Computed values

Formula; Space group; System; Functional; Calculated band gap Eg [eV]
chalcopyrite As2BeSi; -; -; HSE06@PBE; 1.65
monoclinic O5TaV; No. 11; (010) facet, 7.5 Å film; HSEsol; 3.15
orthorhombic C3Hf2Zr; No. 71; (001) facet, 19.5 Å film; PBE; 0.00
monoclinic GeSb2SnTe5; No. 8; (010) facet, 6.1 Å film; PBEsol; 0.64